According to r2SCAN meta-GGA, InPd2Y2 (P4/mbm) (at the lattice parameters of Np2Pd2In) has a bulk modulus of 74 GPa.